Calculations on the (10-1) surface of Rb5Gd2Sc3O10 (C2/m) with r2SCAN+rVV10 yield a surface energy of 0.7 J/m². Calculations on the (21-31) surface of Nb3AsS3 (P63/m) with r2SCAN+rVV10 yield a surface energy of 1.1 J/m². With r2SCAN+rVV10, we obtain for the (110) face of N$_3$O$_{10}$V (P2$_1$/c, #14) a surface energy of 0.1 J/m². Calculations on the (111) face of CuO$_6$V$_2$ (C2/c, #15) with r2SCAN meta-GGA yield a surface energy of 0.7 J/m².